We ran PET-MAD-S 1.6+D3(BJ) (machine-learned potential) on BaInAlTe4 (P4/nbm, tetragonal) and found that its heat of formation is -1.04 eV/atom.

When YCu4Zn2 (I4/mmm, tetragonal) is calculated with PBEsol, the heat of formation is -0.23 eV/atom.